Computed values

| formula | system | method | remark | result |
|---|---|---|---|---|
| an extra Re atom in amorphous TaN | relaxed from the largest voids, mean over sites | r2SCAN | a learned potential made the glass | Bader effective charge of Re at the easiest hop's saddle, positive for electron loss 0.25 e; volume assigned to rhenium by Bader partitioning at the transition state of the lowest-activation-energy hop 17.5 Å³; on-site magnetic moment of rhenium at the saddle point of the lowest-activation-energy hop 0.0 μB; NN distance of Re (saddle point, lowest-barrier hop) 2.07 Å |
| one Re atom on a free-standing trigonal-prismatic (1H) MoS2 monolayer lacking one S atom in the upper face and the S atom directly beneath it | where it lands | r2SCAN+rVV10 | - | Bader effective charge of Re, positive for electron loss -0.02 e; atomic moment of rhenium by Hirshfeld analysis 0.60 μB; total magnetic moment 1 μB; minimum Re–Mo separation 2.36 Å; minimum Re–S separation 2.60 Å |
| one Re adatom on unsupported graphene with a double vacancy whose 4 dangling bonds are each capped by one H | where it lands | r2SCAN+rVV10 | - | Bader effective charge of Re, positive for electron loss 0.53 e; atomic moment of rhenium by Hirshfeld analysis 2.77 μB; total magnetic moment 3 μB; minimum Re–C separation 2.15 Å |
| Re/1T-PtSe2 monolayer with one upper-face Se monovacancy (one Re atom, no substrate) | where it lands from below | r2SCAN+rVV10 | - | Bader effective charge of Re, positive for electron loss 0.93 e; atomic moment of rhenium by Hirshfeld analysis 1.06 μB; total magnetic moment 1 μB; minimum Re–Pt separation 2.38 Å; minimum Re–Se separation 2.46 Å |